Formula; Symmetry; Case; Theory; Remark; Result
SbScSe2Te; No. 160; -; PBE+D3(BJ); -; electron effective mass m* 0.55 mₑ
Hf4Mo2CN5; No. 164; -; PW91; -; calculated E_gap 0.00 eV
In2AsAlN4; No. 6; -; PBE; -; atomic volume 14.6 Å³/atom
ZrVSi; No. 129; +1.5% [001]/[100] shear strain; PET-OMAD-S (machine-learned potential); -; "energy relative to the unstrained structure 0.968 meV per atom; shear stress 1.327 GPa"
Cu6AlGe; No. 25; -; PBE; -; calculated E_gap 0.00 eV
VMnFe4; No. 187; (0001)-plane biaxial strain: +3%, cell clamped out of plane; PBEsol; doubtful: the average over energy may be far from the value at the Fermi level itself, and can even change the other way; "N(E) within ~0.4 eV of EF 1.315 states/eV per atom; spin polarization around the Fermi energy -2.20 %"
Pr2CdTiO6; No. 225; -; PBEsol; doubtful; "DOS(EF) 2.693 states/eV per atom; spin polarization around the Fermi energy 99.19 %"
PbTiO2S; No. 38; at a pressure of 8 GPa; LDA; -; calculated E_gap 0.31 eV
potassium hexafluoronickelate(III); No. 2; -; r²SCAN; -; maximum site-projected spin moment 2.210 Bohr magnetons
W2AlN3; Immm; at 8 GPa; PBEsol; -; "distance from tungsten to the furthest atom in its first coordination sphere 2.245 Å; volumetric strain -2.171 %"
CaPbZr2O6; Pmm2; -; LDA; doubtful: it includes the strain energy of another functional's geometry; enthalpy of formation -3.17 eV/atom
Y2TaAsO8; Cm; -3% biaxial strain in the (100) plane; HSE06; -; calculated direct band gap 4.935 eV